crystal & symmetry & theory & 400–700 nm absorption cross section per volume of a sphere in water in the small-particle limit [μm²/μm³] & 700–1350 nm absorption cross section per volume of a sphere in water in the small-particle limit [μm²/μm³] \\
\hline
IrPd2Sn4 & R-3m & r2SCAN & 14 & 5.9 \\
W$_{2}$Co$_{3}$Si Laves phase & - & r2SCAN & 10 & 3.8 \\
tetragonal EuMnBi$_{2}$ & I4/mmm & r2SCAN+rVV10 & 15 & 7.4 \\
La3SnC & Pm-3m & r2SCAN & 14 & 7.3 \\
tetragonal Rh$_{2}$MnSi & P4/mmm & r2SCAN & 13 & 3.7 \\
orthorhombic ScZnAlSn & Pmmm & r2SCAN & 11 & 4.9 \\
α-La$_{3}$Al$_{11}$ & - & r2SCAN & 11 & 3.6 \\
tetragonal Mg$_{3}$PdPt$_{2}$ & P4/mmm & r2SCAN & 20 & 4.3 \\
tetragonal YRu$_{2}$As$_{2}$ & I4/mmm & r2SCAN & 15 & 5.9 \\
tetragonal LaCu$_{3}$Si & I4mm & r2SCAN & 22 & 4.9 \\
hexagonal Y$_{3}$Ir$_{2}$AuIn$_{3}$ & P$\bar{6}$2m & r2SCAN & 16 & 5.7 \\
monoclinic Sr$_{3}$In$_{2}$Sn$_{2}$ & C2/m & r2SCAN & 17 & 5.7 \\
hexagonal SmIr$_{3}$B$_{2}$ & P6/mmm & r2SCAN & 14 & 4.8 \\
tetragonal Fe$_{5}$Ir & P4/mmm & r2SCAN & 13 & 5.6 \\
orthorhombic TiRuP & Pnma & r2SCAN & 11 & 3.2 \\
tetragonal PdPt$_{4}$Zn$_{5}$ & P4/mmm & r2SCAN & 21 & 5.7 \\
CaYPt2In4 & Amm2 & r2SCAN & 16 & 6.0 \\
Ti2Co4GaGe & R-3m & r2SCAN & 5.6 & 3.1 \\
MnNi3Al2 & P-3m1 & r2SCAN & 20 & 6.4 \\
hexagonal Mg$_{6}$RuTe$_{2}$ & P$\bar{6}$2m & r2SCAN & 11 & 2.3 \\
monoclinic V$_{4}$W$_{5}$ & C2/m & r2SCAN & 11 & 4.3 \\
orthorhombic Sc$_{2}$NiIrIn$_{4}$ & Amm2 & r2SCAN & 15 & 5.5 \\
tetragonal Ca$_{2}$Ni$_{4}$GaAs$_{3}$ & P$\bar{4}$m2 & r2SCAN & 29 & 7.2 \\
SrLaPd & Cmcm & r2SCAN+rVV10 & 32 & 7.9 \\